Calculated properties

crystal & space group & system & functional & remark & surface energy [J/m²] \\
\hline
Ba1 Ca1 Si1 & Pnma & (100) slab, 16.9 Å thick film & r2SCAN meta-GGA & - & 0.92 \\
Fe3 Ru1 Ta2 & P6$_{3}$/mmc & (10$\bar{1}$0) slab, 12.4 Å thick film & GGA-PBEsol & doubtful & 3.25 \\
B3 Ta1 Ti1 & Cmcm & (001) slab, 9.2 Å thick film & r2SCAN+SOC & doubtful: it includes the strain energy of another functional's geometry & 3.83 \\
As1 Ba2 & Fm$\bar{3}$m & (110) slab, 16.4 Å thick film & GGA-PBEsol & - & 0.48 \\
Hf5 Ni1 Ru4 & P4/mmm & (110) slab, 9.0 Å thick film & r2SCAN+rVV10 & - & 2.57 \\
Ag5 Cu2 & I4/mmm & (101) slab, 11.3 Å thick film & r2SCAN meta-GGA & - & 1.17 \\
K1 Li1 S1 & P6$_{3}$/mmc & (11$\bar{2}$0) slab, 10.4 Å thick film & HSE06 hybrid DFT & - & 0.49 \\
Al1 As2 B1 & R3m & (11$\bar{2}$0) slab, 3.7 Å thick film & HISS & doubtful: it includes the strain energy of another functional's geometry & 0.54 \\
Pb5 S2 Se1 Te2 & C2/m & (010) slab, 4.4 Å thick film & r2SCAN meta-GGA & - & 0.20 \\
Sb2 Sr2 Te1 & I4/mmm & (100) slab, 4.3 Å thick film & r2SCAN+SOC & doubtful: it includes the strain energy of another functional's geometry & 0.32 \\
Al2 As1 In3 P4 & C2 & (100) slab, 4.5 Å thick film & r2SCAN meta-GGA & - & 1.10 \\
Ag1 F4 Pd1 & C2/m & (100) slab, 14.3 Å thick film & r2SCAN meta-GGA & doubtful: it includes the strain energy of another functional's geometry & 0.20 \\
Ti3VCN3 & R3m & (11-20) surface, 7.4 Å film & PET-OMAD-S (machine-learned potential) & - & 3.02 \\
La1 Se1 Sn1 & I4/mmm & (100) slab, 4.2 Å thick film & HSE06 hybrid DFT & doubtful: it includes the strain energy of another functional's geometry & 0.67 \\
IrNiCu2 & P4mm & (110) surface, 5.5 Å film & r2SCAN meta-GGA & - & 2.33 \\
Cu3 Pt1 & P6$_{3}$/mmc & (0001) slab, 6.3 Å thick film & DFT-LDA & doubtful: it includes the strain energy of another functional's geometry & 1.85 \\
MnP-type tungsten phosphide & - & (010) slab, 4.8 Å thick film & PET-OMat-S (machine-learned potential) & - & 1.90 \\
In1 Ta3 & P4/mmm & (110) slab, 7.2 Å thick film & r2SCAN meta-GGA & - & 2.10 \\
Au5 Cu6 Zn1 & Immm & (001) slab, 17.7 Å thick film & GGA-PBEsol & - & 1.37 \\
Rh2CoAl & P3m1 & (11-20) surface, 4.0 Å film & r2SCAN meta-GGA & - & 2.16 \\
C2 Co1 Pu1 & Amm2 & (010) slab, 4.5 Å thick film & r2SCAN+SOC & doubtful: it includes the strain energy of another functional's geometry & 2.31 \\
TiNbSi & P-62m & (10-10) surface, 11.7 Å film & r2SCAN meta-GGA & - & 2.60 \\
As1 Cs1 Zn1 & C2/m & (010) slab, 4.2 Å thick film & HSE06 hybrid DFT & - & 0.44 \\
Ba1 Ca2 Mg1 & P4/mmm & (110) slab, 5.5 Å thick film & PET-OMAD-S (machine-learned potential) & - & 0.37 \\
ZrTiAg & I4mm & (100) surface, 9.3 Å film & r2SCAN meta-GGA & - & 1.90 \\
Cu1 Ti1 Zr1 & P4/nmm & (100) slab, 7.6 Å thick film & DFT-LDA & doubtful: it includes the strain energy of another functional's geometry & 2.28 \\
NbV2 & P63/mmc & (10-10) surface, 4.4 Å film & PET-OMAD-S (machine-learned potential) & - & 2.48 \\
In1 Y2 Zn1 & Fm$\bar{3}$m & (110) slab, 10.3 Å thick film & HSE06 hybrid DFT & doubtful: it includes the strain energy of another functional's geometry & 1.08 \\
TaCrN & P31m & (10-10) surface, 4.4 Å film & SevenNet-0 (machine-learned potential) & - & 2.17 \\
Au1 La5 Sn2 & Pbam & (010) slab, 12.8 Å thick film & CHGNet 0.3.0 (machine-learned potential) & - & 0.62 \\
Na2 O2 Sr1 & P$\bar{3}$m1 & (11$\bar{2}$0) slab, 7.5 Å thick film & DFT-LDA & doubtful: it includes the strain energy of another functional's geometry & 1.05 \\
Ba1 Ge4 Pd4 & I4/m & (001) slab, 4.8 Å thick film & r2SCAN meta-GGA & - & 0.67 \\